Simulation summary

HSE06 predicts that a substitutional Y impurity at the Hf site adjacent to a substitutional In impurity at the Hf site in monoclinic HfO2 (space group P2_1/c) (charge -1, spin 1/2, about C1 symmetry, nucleus: Y with 7 O at 2.17 to 2.34 Å, part of the defect, 4.3 Å from the atom with the most spin) (remark: this charge is never the stable one) has a spin density integrated over the atom's Voronoi cell of 0.002 electrons, a spin-up minus spin-down p occupation in the atom's PAW sphere of 0.002 electrons and a d-orbital spin population in the atom's PAW sphere of 0.001 electrons. harmonic transition-state theory on RPBE//rev-vdW-DF2 gives the reaction Ru(chd)(CO)* → Ru(chd)* + CO* on Al/Ru-terminated RuAl(110) (chd: 1,3-cyclohexadiene) a log10 kf(200 °C) in s⁻¹ of 10.9, a log10 kf(300 °C) in s⁻¹ of 11.4, a log10 kf(400 °C) in s⁻¹ of 11.7 and a common logarithm of the rate constant of the back reaction in s⁻¹ per site, at 300 °C and unit coverages of 6.5. r²SCAN gives an In atom (bonded to 6 O; 2.52 Å from the defect) at an O vacancy holding one H (charge +1; as H on metal; the missing O was bonded to 4 In; nearest metals In at 2.3 Å, In at 2.4 Å, In at 2.5 Å, In at 2.5 Å and In at 3.0 Å) in amorphous-phase In2O3 (remark: such values missed their lab check, which had only other elements; a learned potential made the glass) a ¹¹⁵In NQCC (C_Q) of 174 MHz and an EFG tensor asymmetry of 0.49. r2SCAN+rVV10 gives a substitutional B impurity at the Sb site in BiSbTe3 (space group P2/m) (ordered alloy) a closest boron–tellurium distance, charge state 0 of 2.18 Å and a distance of the B atom from the lattice site, charge 0 of 1.28 Å. r2SCAN+rVV10//rev-vdW-DF2 predicts that HCHO(ads) on CH2CHCHCH2-precovered Mo(110) with a CH2CHCHCH2 areal density of 1.8 × 10^14 cm⁻² (slab area 1.12 × 10⁻¹⁴ cm² per cell) (remark: the same calculation in rev-vdW-DF2 missed its lab check on clean surfaces; the layer has a lower arrangement that the search missed) has an energy of adsorption (negative = exothermic) of -2.72 eV and a ΔE_ads relative to the clean surface (positive = weaker adsorption) of -0.04 eV. DD-r2SCAN predicts that an Al substitutional adjacent to an Al substitutional in Si-I (net spin moment: 0 μB for charge 0, 1 μB for charge -1) (remark: from an extrapolated curve; such barriers missed their lab check, and real ones can be far lower) has a classical barrier to electron trapping by the defect in charge state 0, from configuration-coordinate curves of 0.19 eV and a classical hole-capture energy barrier from the crossing of the configuration-coordinate curves, initial charge -1 of 0.17 eV. HSE06 predicts that N on Se's site in Zn4SeS3 (space group P-43m) (an ordered alloy, with the pure elements as reservoirs) (remark: a lower state may be missing; not checked against measurements) has a defect formation enthalpy with the Fermi energy at midgap of 2.40 eV, a preferred defect charge q with the electron chemical potential at mid-gap of -1 e and a defect formation energy at the valence band maximum (q = -1) of 3.92 eV. r2SCAN-D4//ωB97X-D3(BJ) gives the gas-phase insertion SiH2Cl2 + SiHCl → SiH2ClSiHCl2 an enthalpy change from reactants to products at 298 K of -200.9 kJ/mol. r2SCAN+rVV10 on r2SCAN geometries gives a single interstitial Ir atom in a-MgAl2O4 (+1 charge state, Fermi level at the middle of the gap, averaged over supercells using the most stable site in each) (remark: not checked against measurements; a learned potential made the glass) a formation energy in the Ir-rich limit (bulk Ir reference) of 4.08 eV and a solution energy relative to a free Ir atom of -3.50 eV. PBE0-D3(BJ)//ωB97X-D3(BJ) gives the gas-phase dissociation TiH(vinyl)3 → Ti(vinyl)3 + H (remark: not checked against measurements) a bond dissociation energy at 0 K of 2.39 eV. r²SCAN predicts that V_O near the orthorhombic HfO2(100)/amorphous SiO2 interface (5.8 Å into the orthorhombic HfO2 from interface 1, total charge 0, reaction: among the atoms of the O vacancy + H2, a step that breaks Hf-H and forms Hf-H and Hf-H) (remark: one path at one site in one model; the start was held apart, and is no minimum; not checked against measurements) has an initial-state energy on the reaction path, measured from the bare neutral site and isolated H2 of -0.47 eV. r²SCAN gives a Zn atom (bonded to 5 O; 3.65 Å from the defect) at an O vacancy (charge +2; the missing O was bonded to 2 Ga and 1 Zn; nearest metals Ga at 2.0 Å, Ga at 2.3 Å, Zn at 2.5 Å, Ga at 3.1 Å and Ga at 3.4 Å) in amorphous gallium-zinc oxide (2:1 Ga:Zn) (remark: not checked against measurements; a learned potential made the glass; includes a lasting rearrangement of the glass; without the cell's charged background, about 0.2 eV higher per unit of positive charge; with the core hole its sign may differ) an initial-state ΔBE(Zn 1s) vs. the Zn mean in the defect-free film of 0.41 eV and a Zn 1s binding energy shift in the initial-state approximation, relative to the same atom without the defect of 0.14 eV. TASK on r2SCAN geometries gives ZnSe (F-43m) at 6.25% Na occupancy of the Zn site (1.4×10²¹ Na atoms per cm³) (periodic neutral impurities, r2SCAN lattice of the undoped host, spin-orbit coupling neglected) (remark: the same calculation in HSE06 missed its lab check) a shift of the absorption onset to higher energy on adding as many holes to the rigid bands of the undoped host of 0.425 eV, a plasma effective mass of holes (undoped host, rigid bands, same carrier density) of 0.716 m_e and an unscreened plasmon energy of the undoped host at matched hole density in the rigid-band approximation (RBA) of 1.63 eV. r²SCAN predicts that an O atom (bonded to 2 In and 2 Zn; 3.75 Å from the defect) at an O vacancy with one H 2.5 Å away (charge -1; as H on metal; the missing O was bonded to 2 In and 2 Zn; the metals nearest to the vacant site are In at 1.6 Å, In at 1.9 Å, In at 2.5 Å, Zn at 2.5 Å and Zn at 2.8 Å) in a-In–Ga–Zn–O with cation ratio In:Ga:Zn = 5:1:6 (remark: not checked against measurements; a learned potential made the glass; it may ionize in a larger cell; metals trap two of the electrons, and in HSE06 such forms are almost never as stable as charge +1; includes a lasting rearrangement of the glass; without the cell's charged background, about 0.2 eV higher per unit of positive charge; with the core hole its sign may differ) has an initial-state ΔBE(O 1s) vs. the O mean in the defect-free film of -0.35 eV and an O 1s binding energy shift in the initial-state approximation, relative to the same atom without the defect of -0.10 eV. HSE06 on r2SCAN geometries predicts that Tl-doped 4H-SiC (P6₃mc, 1.3×10²¹ cm⁻³, 2.78% of C sites substituted) (periodic supercell, dopant charge state q = 0, h site next to 4 Si, undoped r2SCAN cell parameters, site point group 3m, SOC not included) (remark: not checked against measurements; another form is close in energy, and other methods may prefer it) has a calculated mean E − E_VBM of the third-lowest majority-spin impurity band in the gap of 2.00 eV, a calculated bottom of the third-lowest majority-spin impurity band in the gap (above the valence band edge) of 1.91 eV, a calculated top of the third-lowest majority-spin impurity band in the gap (above the valence band edge) of 2.23 eV, a band filling of the third-lowest majority-spin defect band in the gap of 100 %, a share on Tl of the third-lowest majority-spin impurity band in the gap of 30 % and a share on Tl's neighbors of the third-lowest majority-spin impurity band in the gap of 25 %. LAK ΔSCF on r2SCAN geometries predicts that a hydroxyl's O at interstitial H (charge -1; with two electrons trapped on metals) in a-In–Ga–Zn–O with cation ratio In:Ga:Zn = 1:4:1 (remark: a learned potential made the glass; some sites may ionize in a larger cell; some sites aren't minima in HSE06; most sites include a lasting rearrangement of the glass; most sites are probably less stable than at charge +1) has an intersite spread in the chemical shift of the O 1s photoelectron binding energy (1σ, 34 sites) of 0.50 eV. ωB97X-D3(BJ) gives the transition state for the gas-phase ligand-exchange reaction MoOCl4 + GeH4 → MoH(O)Cl3 + GeH3Cl (singlet reaction channel) a magnitude of ν_imag of 209 cm⁻¹, a r_Mo–Ge (extra reactant–reactant bond) of 3.19 Å, a Mayer bond order for the additional inter-reactant Mo-Ge bond of 0.22 and a q_Hirshfeld (first reactant fragment) of -0.12 e. r²SCAN gives interstitial Pd in tetragonal PbTiO3 (space group P4mm) a closest palladium–oxygen distance, charge state +2 of 1.99 Å, a closest palladium–oxygen distance, charge state +1 of 2.12 Å and a closest palladium–oxygen distance, charge state 0 of 2.08 Å. LAK on r2SCAN geometries gives a Ga atom (bonded to 4 O; 3.09 Å from the defect) at an O vacancy (charge +2; the missing O was bonded to 1 Ga and 3 Zn; nearest metals Zn at 2.0 Å, Zn at 2.4 Å, Zn at 2.6 Å, Ga at 2.6 Å and Zn at 3.0 Å) in amorphous gallium-zinc oxide (1:5 Ga:Zn) (remark: such values missed their lab check; a learned potential made the glass) a ⁷¹Ga QCC (C_Q) of -8.6 MHz. ωB97M-V/SMD//B3LYP-D4 gives the reaction of GaF2(H2O)–OGa(OH)2(H2O) (model compound for Ga2O3) with HF and the H3O⁺ ion that cleaves the Ga–O linkage in water (3 additional explicit water molecules, 1 M preassociated etchant, incoming ligand binds to the metal first) (remark: this method missed its lab check; includes the metal's uptake of water; the metal may hold too few waters; forms with a further bridge, which can be much lower, were left out) a relative free energy of the product complex (PC) at 25 °C, with the sum of the isolated reactants set to zero of -68.0 kJ/mol. ωB97M-V//ωB97X-D3(BJ) predicts that gaseous Ge(MeCp)2 (name: bis(methylcyclopentadienyl)germanium) has a Ge-centred 4p character of the orbital holding the additional electron in the structurally rearranged anion of 87 %, a C-centred 2p character of the orbital holding the additional electron in the structurally rearranged anion of 10 % and an RMS orbital radius r_rms of the additional electron in the rearranged negative ion of 2.1 Å. PBEsol ΔSCF on r2SCAN+rVV10 geometries gives an N atom (bonded to H and 2 C, and to Si of the surface) of intact adsorbed HNMe2 on clean β-Si3N4(10-10) surface (coverage 0.76 × 10¹⁴ cm⁻²) (remark: not checked against measurements; a bond of the surface opens) a core-level N 1s binding-energy shift relative to N bonded to H and 2 C in gaseous HNMe2 of 3.10 eV. HSE06 on r2SCAN geometries gives an O atom (bonded to 3 In and 1 Zn; 2.90 Å from the defect) at an O vacancy (charge 0; the missing O was bonded to 3 In; nearest metals In at 1.9 Å, In at 2.0 Å, In at 2.5 Å, Zn at 3.0 Å and Zn at 3.1 Å) in amorphous indium-zinc oxide (2:1 In:Zn) (remark: such values missed their lab check; a learned potential made the glass) a C_Q(¹⁷O) of 1.52 MHz. r2SCAN+rVV10 gives the reaction SH* → S* + H* (decomposition of an adsorbed fragment; the group's H moves to a surface Ge atom that is bonded to its site, and its S atom bonds to a surface Ge atom that is two bonds from its site) at neighbouring atoms of two dimers in one row (Ge-SH and Ge-H) on otherwise clean Ge(001)-2×1 (2.56 nm² cell) (remark: this method missed its lab check on barriers; a state with two lone dangling bonds may have a lower, spin-polarized form) an Ea of 1.14 eV and a reverse activation energy of 0.85 eV.